HSE06 run on Sr2ZnH6 (P-3m1) finished: computed band gap = 2.08 eV
evGW@r²SCAN run on NaCd₂InSe₄ (I4̄2m, #121), using the AgCd₂InSe₄ cell parameters finished: computed band gap = 2.53 eV
HSE06 run on C₃NH₅Br, two-dimensional (2D) nanosheet finished: computed band gap = 5.19 eV
PBE0 run on Sr₃HfTiO₇ (I4mm, #107), (110) in-plane biaxial strain of +2.25% finished: computed band gap = 3.97 eV
GW (G0W0@PBEsol) run on SrSc₂HfO₆ (P4/mmm, #123) finished: computed band gap = 2.73 eV
HLE17 run on Ir₃Co₄Rh (P4mm, #99) finished: computed band gap = 0.00 eV
PBEsol run on AuInS2 (I-42d) finished: computed band gap = 0.00 eV
PBEsol+DMFT run on CoCu2Al3 (P-3m1), on the lattice of PtCu2Al3 finished: computed band gap = 0.00 eV
HISS run on CrB-type manganese monoboride, (010) in-plane biaxial strain of +0.8% finished: computed band gap = 0.00 eV; vs experiment: unstrained MnB (Pnma): band gap 0 eV (a metal, no gap)
HSE06 run on PbVO₂H (P4/mmm, #123) finished: computed band gap = 1.77 eV
AK13 run on LiGaSnSe₄ (C2, #5) finished: computed band gap = 2.50 eV
AM05 run on Re₅Fe (Cmmm, #65) finished: computed band gap = 0.00 eV
PBEsol+DMFT run on Hf5Mn4Fe (P4/mmm) finished: computed band gap = 0.00 eV
rVV10 run on Pb4SnS4Te (R3m) finished: computed band gap = 0.18 eV
HSE06+D3 run on 3R-Lu₂CCl₂, under 1 GPa pressure finished: computed band gap = 1.73 eV
B1WC run on As4N6O (Pnnm), on the lattice of P4N6O finished: computed band gap = 3.58 eV